With DFT-HSE06, we obtain for the (1 1 0) surface of CuHf2Ge (space group P21/m, monoclinic) (9.0 Å thin film) (remark: doubtful: it includes the strain energy of another functional's geometry) a surface energy of 2.18 J/m².
With DFT-r2SCAN, we obtain for a substitutional Mo impurity at the Cu site in stannite SnHgCu2Se4 (1/8 substitution) a lattice constant a of 5.875 Å, a lattice constant c of 11.71 Å, a mean distance from the doped site to its 4 nearest neighbours of 2.425 Å and a change in volume per atom of 2.338 %.
With SCAN, we obtain for a 2D form of ReTl2Br6 (space group C2/m, monoclinic) (2 monolayers) (remark: not the ground state; doubtful) a hole mass (harmonic mean over directions) of 2.104 m_e.
With DFT-PBEsol, we obtain for the (110) surface of FeCo4Al3 (space group P4/mmm) (6.0 Å film) a work function of 4.93 eV.
With WC, we obtain for the (11-20) surface of NiPdCo4 (space group P-6m2, hexagonal) (3.8 Å thin film) (remark: doubtful: it includes the strain energy of another functional's geometry) a surface energy of 2.90 J/m².
With PET-MAD-S 1.6 (machine-learned potential), we obtain for AlIr2W (space group P4/mmm, tetragonal) an elastic constant C44 of 169.1 GPa, a Poisson's ratio (Hill average) of 0.238, a longitudinal speed of sound in a polycrystal of 4.996 km/s, a transverse speed of sound in a polycrystal of 2.928 km/s and an elastic Debye temperature of 398.7 K.
Calculations on the (11-20) surface of Y2SSeH2 (space group P-3m1, trigonal) (5.6 Å thin film) with DFT-HSE06 yield an ionization energy of 5.37 eV.
Calculations on Bi2Pd5Sr (space group Immm, orthorhombic) with mTASK yield a density of states within about 0.2 eV of the Fermi level of 0.418 states/eV per atom.
Calculations on BiPtRaO6 (space group P312, trigonal) with DFT-HSE06 yield a density of states within about 0.4 eV of the Fermi level of 0.570 states/eV per atom.
Calculations on a substitutional Y impurity at the Zr site in ZrLi2K2Te4 (space group C2, monoclinic) (1/4 substitution) with DFT-r2SCAN yield a substitution energy of 0.29 eV.
Calculations on Sr4SiGe3 (space group Pmm2, orthorhombic) with DFT-r2SCAN yield a density of states within about 0.4 eV of the Fermi level of 0.352 states/eV per atom.
Calculations on a (010) surface slab of IrLa2MgO6 (thickness: approx. 8 Å) with DFT-r2SCAN yield a largest spin moment on one atom of 0.616 μB.
Calculations on a neutral Sn-on-Nb antisite defect in SnFeNbLi (space group F-43m, cubic) (supercell size: 32 atoms) with DFT (LDA) (remark: doubtful: the moment doesn't fit the electron count, so bands are partly filled on this k-mesh) yield a net spin moment of the cell of 0.554 μB and a largest spin moment on one atom of 0.121 μB.
Calculations on Al5NiHf (space group P4/mmm, tetragonal) with DFT-HSE06 yield a density of states within about 0.4 eV of the Fermi level of 0.298 states/eV per atom.
Calculations on PtVHf2Se6Te2 (space group Pm, monoclinic) with HSE06+D3(BJ) yield a calculated band gap of 0.00 eV.
Calculations on the (11-20) surface of CuZnOS (space group P3m1) (6.6 Å film) with DFT-PBEsol yield a work function of 5.64 eV.
With DFT-HSE06, we obtain for AuO (space group P21/c, monoclinic) a calculated smallest direct gap of 1.327 eV.
With MS1, we obtain for the (1 0 0) surface of Al2PAs (space group Pmn21, orthorhombic) (3.9 Å thin film) an electron affinity of 3.55 eV.
Calculations on ZnNi14Nb (space group P4/mmm, tetragonal) with DFT-r2SCAN yield a lattice constant a of 4.999 Å and a lattice constant c of 7.071 Å.
With DFT-HSE06, we obtain for the (1 0 1) surface of Ga4CuAg (space group P4/mmm, tetragonal) (6.8 Å thin film) a calculated band gap of 0.00 eV.
Calculations on the (1 0 0) surface of Ti5Ge (space group Cmmm, orthorhombic) (5.8 Å thin film) with DFT-PBEsol yield a density of states within about 0.2 eV of the Fermi level of 1.294 states/eV per atom.
With DFT-r2SCAN, we obtain for InTi2Hf (space group P4/mmm, tetragonal) a lattice constant a of 4.266 Å and a lattice constant c of 4.207 Å.
Calculations on the (0 0 1) surface of Li2TeS3 (space group P21/c, monoclinic) (11.5 Å thin film) with sX-LDA yield an ionization energy of 5.99 eV.
With DFT-r2SCAN, we obtain for a neutral V-on-Ni antisite in V2NiAu (space group P4/mmm) (32-atom cell) a density of states within about 0.4 eV of the Fermi level of 0.905 states/eV per atom, a spin polarisation near the Fermi level of 3.10 % and a largest spin moment on one atom of 1.645 μB.
Calculations on a neutral S vacancy defect in GaInS2 (space group I4/mcm, tetragonal) (supercell size: 32 atoms) with DFT-HSE06 yield a density of states within about 0.4 eV of the Fermi level of 0.057 states/eV per atom.
With DFT-PBEsol, we obtain for TlAsP2Se6 (space group P21) an electron effective mass of 0.35 electron masses.
Calculations on a (110) surface slab of Al3PtCo2 (ca. 8 Å thick, in the ordered crystal's own setting) with HISS yield a density of states within about 0.2 eV of the Fermi level of 0.292 states/eV per atom, a spin polarisation near the Fermi level of -1.25 % and a largest spin moment on one atom of 1.739 μB.
With PET-OMat-S (machine-learned potential), we obtain for the (11-20) surface of In3Ca4 (space group R-3, rhombohedral) (14.5 Å thin film) a surface energy of 0.57 J/m².
With DFT-r2SCAN, we obtain for a substitutional Ce impurity at the La site in IrLaSr (space group P3m1, trigonal) (1/9 substitution) a substitution energy of 0.20 eV.
Calculations on a neutral Y-on-In antisite in Y4In2O (space group I4/mmm) (35-atom cell, from the pure elements) with r2SCAN+D3(BJ) yield a formation energy of 3.62 eV.
With DFT-PBEsol, we obtain for a neutral H interstitial defect in NiSrTeO6 (space group P312, trigonal) (27-atom cell, chemical potentials of the pure elements) a formation energy of -0.63 eV.
Calculations on Hf3V2S10 (space group C2/m) with r2SCAN+D3(BJ) yield a formation energy of -1.53 eV per atom.